First-principles data

Compound & Space group & Functional & Result \\
\hline
MoCr2Si6 & C222 & r²SCAN & Cr NQCC (absolute value) 3.72 MHz; highest Cr NQR frequency 2.12 MHz \\
PaLa3S7 & Cmcm & r2SCAN+rVV10 & energy above the hull (EAH) 54 meV/atom; cohesive energy of the solid 6.00 eV/atom; D_calc 4.84 g/cm³; DFT+SOC formation energy -2.275 eV/atom \\
C14H12CdN4O5S2 & C2/c & r2SCAN+rVV10 & N 2p PDOS per atom integrated over occupied states 3.6; barycentre of the filled part of the N 2p band referenced to the valence band edge E_v -3.70 eV; H 1s PDOS per atom integrated over occupied states 0.6; barycentre of the filled part of the H 1s band referenced to the valence band edge E_v -6.60 eV; S 3p PDOS per atom integrated over occupied states 4.4; barycentre of the filled part of the S 3p band referenced to the valence band edge E_v -1.76 eV \\
BiNaCs2 & P6_3/mmc & r2SCAN+rVV10 & in-plane electron effective mass m*_ab 0.14 mₑ; electron effective mass m_e* along the c direction 0.21 mₑ \\
Zn3Ir4Nb & P4/mmm & r²SCAN & worst-axis resistivity scaling figure of merit ρ_0 × λ 20.3 ×10⁻¹⁶ Ω m² \\
Sn2ClF3 & P213 & r²SCAN & K/μ 2.37; longitudinal acoustic velocity 2.69 km/s; S-wave velocity V_S 1.40 km/s; average elastic wave velocity v_m 1.56 km/s; Θ_D 171 K; minimal lattice thermal conductivity (k_min) 0.41 W/mK \\
ZrHfGeC & P-6m2 & r²SCAN & N(E_F) 0.35 per eV per atom \\
InLiAs & P-3m1 & r²SCAN & density-of-states mass of conduction electrons 0.067 mₑ; effective density of states at the conduction band edge at 300 K 4.4e+17 per cm³; gap to the next-higher conduction band 1.31 eV; effective mass of holes 0.15 mₑ; density-of-states mass m_d* for holes 0.35 mₑ; effective valence band density of states (300 K) 5.1e+18 per cm³ \\
Ni6Mg6Y & Immm & r²SCAN & width of the energy range where the principal components of Re ε differ in sign 0.00 eV; mean imaginary dielectric constant ε₂ due to interband transitions at wavelengths of 800 to 2500 nm 41 \\
CoNi2AuN & P4/mmm & r²SCAN & N(E_F) 0.50 per eV per atom \\
Ra6PuO8 & Fm-3m & r2SCAN+U & Pu 6d PDOS per atom integrated over occupied states 1.6; barycentre of the filled part of the Pu 6d band referenced to the valence band edge E_v -2.76 eV; Pu 5f PDOS per atom integrated over occupied states 4.8; barycentre of the filled part of the Pu 5f band referenced to the valence band edge E_v -1.18 eV; O 2p PDOS per atom integrated over occupied states 5.3; barycentre of the filled part of the O 2p band referenced to the valence band edge E_v -2.02 eV \\
Mn2Nd2BaO7 & I4/mmm & r2SCAN+U & real dielectric function ε_1(633 nm) 1.6; ε_2 at 633 nm 2.7 \\